Ti2Nb4Ni9 (Cm)
functional: GAM
remark: doubtful: it includes the strain energy of another functional's geometry
enthalpy of formation: -0.09 eV/atom

Ti2CoVSi2 (R3m)
functional: LAK
remark: doubtful: it includes the strain energy of another functional's geometry
enthalpy of formation: -0.40 eV/atom

Ba6MgLi (I4/mmm)
functional: vdW-DF-cx
remark: doubtful: it includes the strain energy of another functional's geometry
enthalpy of formation: 0.02 eV/atom

Pt3Ag5 (Cmmm)
functional: r2SCAN+rVV10
remark: doubtful: it includes the strain energy of another functional's geometry
enthalpy of formation: 0.00 eV/atom

NaAg3HfS4 (P-43m)
functional: MACE-MPA-0 (machine-learned potential)
enthalpy of formation: -0.76 eV/atom

C6H8N3O5Re (P-1)
functional: HSE06+D3(BJ)
enthalpy of formation: -0.56 eV/atom

RhAuCu4 (Pmmm)
functional: DFT (LDA)
remark: doubtful: it includes the strain energy of another functional's geometry
enthalpy of formation: 0.04 eV/atom

Ti6VCrMn8 (I4/mmm)
functional: PET-OMat-S (machine-learned potential)
enthalpy of formation: -0.27 eV/atom

Ca2TaO4 (I4/mmm)
functional: DFT-r2SCAN
enthalpy of formation: -3.02 eV/atom

Ge3SSeTe (Cm)
functional: MACE-MPA-0 (machine-learned potential)
enthalpy of formation: -0.17 eV/atom

Mo12Al3Ir (Fm-3)
functional: SevenNet-0 (machine-learned potential)
enthalpy of formation: -0.26 eV/atom

KReF6 (Fm-3m)
functional: DFT-PBEsol
enthalpy of formation: -2.35 eV/atom

BaYCu2Ge2 (P-3m1)
functional: PET-OMat-S (machine-learned potential)
enthalpy of formation: -0.55 eV/atom

La2Si2O7 (C2/m)
functional: MS2
remark: doubtful: it includes the strain energy of another functional's geometry
enthalpy of formation: -3.33 eV/atom

Na3Ca3Sb2Bi (P-62m)
functional: DFT-PBEsol
enthalpy of formation: -0.75 eV/atom

NiZnC6N6 (Fm-3m)
functional: PET-OMat-S (machine-learned potential)
enthalpy of formation: 0.35 eV/atom

Ba4IrO6 (R-3c)
functional: DFT-PBEsol
enthalpy of formation: -2.28 eV/atom

Ba3ErVS6 (R-3c)
functional: DFT-PBE
enthalpy of formation: -2.15 eV/atom

Hf3NiC (Cmcm)
functional: WC
remark: doubtful: it includes the strain energy of another functional's geometry
enthalpy of formation: -0.66 eV/atom

ZnHfN2 (I41/amd)
functional: TM
remark: doubtful: it includes the strain energy of another functional's geometry
enthalpy of formation: -1.01 eV/atom

Ag2SnBiTe4 (Imma), Imma-type order, 62% pairs of dissimilar atoms
functional: DFT-r2SCAN
enthalpy of formation: -0.13 eV/atom

FrCu3S2 (P-3m1)
functional: vdW-DF2
remark: doubtful: it relaxed to a cell whose proportions differ from the given one's by over 8%
enthalpy of formation: -0.72 eV/atom

MgHgZn2Te4 (Ama2)
functional: r2SCAN-L
remark: doubtful: it includes the strain energy of another functional's geometry
enthalpy of formation: -0.53 eV/atom

Cd3Mg5S4Se4 (P3m1)
functional: MACE-MPA-0 (machine-learned potential)
enthalpy of formation: -1.07 eV/atom